We ran PBEsol on Ti$_{3}$Nb$_{3}$CN$_{5}$ (P3m1, #156) and found that its calculated VBM–CBM gap is 0.00 eV.
We ran HSE12s on Ti$_{2}$Cu$_{3}$Al (Cmmm, #65) (remark: doubtful: it relaxed to a cell whose proportions differ from the given one's by over 8%) and found that its calculated VBM–CBM gap is 0.00 eV.
We ran HLE17 on C$_{2}$H$_{4}$Sb$_{4}$ (Cc, #9) and found that its calculated VBM–CBM gap is 1.34 eV.
When YGaPbSi (P4/mmm, #123) is calculated with PBEsol, the calculated VBM–CBM gap is 0.00 eV.
We ran HSE06 on MnAu$_{5}$ (Cmmm, #65) and found that its calculated VBM–CBM gap is 0.00 eV.
When GeBi2Sb2Te7 (P-3m1) (-1.5% uniaxial strain along [11-20]) is calculated with LDA, the calculated VBM–CBM gap is 0.20 eV.
We ran PBEsol+DMFT on HfVW$_{2}$N$_{2}$ (Amm2, #38) and found that its calculated VBM–CBM gap is 0.00 eV.
Experimentally, Bi2Sn2O7 (phase not stated) has an optical gap of 2.79 eV (powder, direct-transition Tauc plot, UV-vis diffuse reflectance). When γ-bismuth stannate is calculated with PBEsol, the calculated VBM–CBM gap is 2.61 eV.
When Mg$_{4}$ScSe$_{5}$ (I4/mmm, #139) is calculated with rSCAN, the calculated VBM–CBM gap is 0.00 eV.
As measured, Sb (amorphous) has a band gap of 0.1 eV. When antimony (C2/m, #12) is calculated with vdW-DF-cx, the calculated VBM–CBM gap is 0.00 eV.
We ran HSE06@PBE on Ga$_{2}$Al$_{4}$P$_{3}$As$_{3}$ (Pm, #6) (-1% (001) biaxial strain) and found that its calculated VBM–CBM gap is 1.86 eV.
We ran HSE06 on Pb$_{2}$MoWO$_{8}$ (I$\bar{4}$, #82) (same cell size and shape as Ba$_{2}$MoWO$_{8}$) and found that its calculated VBM–CBM gap is 4.61 eV.
We ran SOGGA11 on Ta$_{4}$RhNi (I422, #97) and found that its calculated VBM–CBM gap is 0.00 eV.
Measurements on unstrained BaO (Fm-3m) find a band gap of 4.2 eV (single crystal). When NaCl-type barium oxide (shear strain of +3% between the [001] and [110] directions) is calculated with sX-LDA, the calculated VBM–CBM gap is 2.83 eV.
We ran LDA on MgBe3S3Se (Pmm2) and found that its calculated VBM–CBM gap is 2.52 eV.
When delta′-Ti2N (I41/amd) (+2.25% biaxial strain in the (110) plane, other dimensions held) is calculated with r2SCAN, the calculated VBM–CBM gap is 0.00 eV.
We ran r²SCAN+rVV10 on BaPb$_{5}$ (P6/mmm, #191) (same cell size and shape as BaSn$_{5}$) and found that its calculated VBM–CBM gap is 0.00 eV.
When Cu$_{6}$NAsBi$_{2}$ (Fm$\bar{3}$m, #225) is calculated with HSE06, the calculated VBM–CBM gap is 0.00 eV.
We ran HSE06 on Sr$_{3}$Pb$_{2}$O$_{7}$ (Cmcm, #63) and found that its calculated VBM–CBM gap is 1.82 eV.
When Pd$_{2}$AuTl (P4$_{2}$/mmc, #131) is calculated with r2SCAN, the calculated VBM–CBM gap is 0.00 eV.
We ran DD-RSH-CAM on KTlI$_{2}$ (R$\bar{3}$m, #166) (external pressure of 2 GPa) and found that its calculated VBM–CBM gap is 4.35 eV.
We ran rev-vdW-DF2 on Ge$_{3}$SeTe$_{2}$ (P3m1, #156) and found that its calculated VBM–CBM gap is 0.57 eV.
We ran HSE06 on Ca2LaNbO6 (C2/m) and found that its calculated VBM–CBM gap is 4.54 eV.
When RbRuS2 (C2/c) (at 6 GPa) is calculated with LDA, the calculated VBM–CBM gap is 0.00 eV.